Calculated properties

Q: What does RPBE//rev-vdW-DF2 give for the reaction Ru(PhEt)* + O* → Ru* + cyclo[C(CH2CH3)(O)CHCHCHCHCH]* on Ru(0001) (PhEt: ethylbenzene) (remark: only an estimate, as no saddle converged)?
A: The reaction barrier referenced to the separately adsorbed reactants is 2.64 eV.

Task: estimate the RPBE//rev-vdW-DF2 result for the reaction Mo(C2H5)I3* + H* → MoI3* + C2H6* on Mo(110) (remark: further bonds break past the saddle).
Answer: reaction barrier referenced to the separately adsorbed reactants 0.77 eV

Task: estimate the r2SCAN+rVV10//rev-vdW-DF2 result for the reaction RhCl(PF3)2* + BH2* → Rh(PF3)2* + BH2Cl* on Rh(211) (remark: the same calculation in rev-vdW-DF2 missed its lab check; a bond is so stretched that an adsorbate may be little more than its pieces; the barrier may be far too high, as the path may not begin at the reactant's lowest pose; the path may not begin at the reactant's pose; only an estimate, as no saddle converged; the slab's lower magnetic state isn't used; further bonds break past the saddle).
Answer: reaction barrier referenced to the separately adsorbed reactants 0.82 eV

Q: What does rev-vdW-DF2 give for the reaction TiCpNCl2* + H* → TiCpNCl* + HCl* on N/Ti-terminated TiN(100) (remark: this method missed its lab check; a lower minimum lies just before the saddle; probably too high; only an estimate, as no saddle converged; a reactant or product has no intact minimum)?
A: The reaction barrier referenced to the separately adsorbed reactants is 2.14 eV.

Q: What does RPBE//rev-vdW-DF2 give for the reaction MoF* + H* → Mo* + HF* on Mo/N-terminated β-Mo2N(001) (remark: the saddle is only one stage's, and another may be higher; DFT didn't follow the whole path)?
A: The reaction barrier referenced to the separately adsorbed reactants is 2.21 eV.

Task: estimate the r2SCAN+rVV10//rev-vdW-DF2 result for the reaction cyclo[C(C)CHCHCHCH]* + O* → cyclo[C(C)CCHCHCH]* + OH* on Ir(211) (remark: the same calculation in rev-vdW-DF2 missed its lab check; the barrier may be too low, as DFT didn't follow the whole path).
Answer: reaction barrier referenced to the separately adsorbed reactants 1.73 eV